Computed values

amorphous SiO2 surface with Si-CH3 species at an areal density of 4.1 nm⁻², C atom (in a molecule with no bond to the surface; bonded to 2 H, N and C) of intact adsorbed (3-aminopropyl)triethoxysilane, at a coverage of 0.69/nm² by PBEsol ΔSCF on r2SCAN+rVV10 geometries (remark: not checked against measurements; one small patch, and a learned potential made the glass) → core-level C 1s binding-energy shift (relative to C bonded to 2 H, N and C in gaseous APTES) -1.05 eV